Computed values

Calculations on CaCuSn2 (Cmcm, #63) with r2SCAN yield an Im ε_inter at ħω = 0.5 eV of 24, an Im ε_inter at ħω = 0.75 eV of 17, an Im ε_inter at ħω = 1 eV of 13, an Im ε_inter at ħω = 1.25 eV of 20, an Im ε_inter at ħω = 1.5 eV of 19 and an Im ε_inter at ħω = 2 eV of 18. Calculations on Sm2Zn6Ge3 (P-62m) with r2SCAN yield a Sm 5d electron count per atom (filled states) of 2.6, a centre of gravity of the occupied Sm 5d states with respect to the Fermi energy of -2.90 eV, a Zn 3d electron count per atom (filled states) of 10, a centre of gravity of the occupied Zn 3d states with respect to the Fermi energy of -8.09 eV, a Ge 4s electron count per atom (filled states) of 1.5 and a centre of gravity of the occupied Ge 4s states with respect to the Fermi energy of -9.47 eV. Calculations on ordered GeTe0.8S0.2 (Imm2, #44) with r²SCAN+rVV10 yield an energy separation ΔE to the next valence band of 0.27 eV. Calculations on MgRh6P4 (P-6m2, #187) with r2SCAN yield a Rh 4d electron count per atom (filled states) of 8.2, a centre of gravity of the occupied Rh 4d states with respect to the Fermi energy of -3.38 eV, a P 3p electron count per atom (filled states) of 3.5 and a centre of gravity of the occupied P 3p states with respect to the Fermi energy of -5.54 eV. With r2SCAN, we obtain for Li5ReO5 (C2/m, #12) a net magnetization of 0.0 μB per atom. With r²SCAN+U, we obtain for FeBPO4(OH)2 (P3_221, #154) an E_form of -2.0 eV per atom. With r2SCAN, we obtain for Mn2Si (Immm) an E_form of -0.2 eV per atom. Calculations on Hg2UF6 (P-31m) with r²SCAN+rVV10 yield a spontaneous magnetization of 0.076 T and a P(EF) of 77 %.